DFT results

Calculations on a Si-for-Al substitution (Si_{Al}) (next to 4 Ag and 8 Al) in AgAl3 (space group P4/mmm) (-1% equibiaxial strain parallel to (001), Si doping level 4.17%) with LAK yield a density of electronic states g(E) within roughly 0.4 eV on either side of the Fermi level of 0.284 states/eV per atom.
Calculations on a neutral missing Ga atom (v_{Ga}) in ordered Mn3In0.5Ga0.5C (space group Fm-3m) (40 atoms per supercell) with DFT (PBEsol) yield a density of electronic states g(E) within roughly 0.4 eV on either side of the Fermi level of 0.867 states/eV per atom, a spin polarisation near the Fermi level of -20.48 %, a total spin moment per cell of 38.97 μB and a maximum spin magnetic moment on a single atom of 1.859 μB.